Simulation summary

GGA-PBEsol run on TiZrMg2O6 (space group P4mm), Ta substituting for Ti (Ta_Ti), 1-in-4 replacement finished: substitution energy = 1.51 eV
HSE run on RuPdGaAl (space group Pmmm), Hg substituting for Ga, 1 in 8 finished: substitution energy = 1.91 eV
r2SCAN+SOC run on Si (space group P2_1/m), substitutional P (P_Si) (site 6 of 9), 1-in-36 replacement (remark: doubtful: it includes the strain energy of another functional's geometry) finished: substitution energy = 0.28 eV
r2SCAN+D3(BJ)-ATM run on AlLaLi2O4 (space group I-42m), Cd substituting for Li (Cd_Li), 1-in-8 replacement finished: substitution energy = 4.82 eV